DFT results

1. interfacial C in the Ir(111)/N-TiN(111) coincidence interface (N-terminated TiN), most favorable segregation site, 1 solute per 1.02 nm², supercell with 16:13 surface cells, rotation angle 13.9°, in-plane strains in TiN of 0.8% and 0.8%: r2SCAN meta-GGA (remark: an idealized interface, with no sites tried inside the TiN) minimum C-Ir distance from the solute 1.89 angstrom, minimum C-N distance from the solute 2.59 angstrom, C solute charge from Bader analysis -0.34 e, Voronoi cell volume of the C solute 13.7 Å^3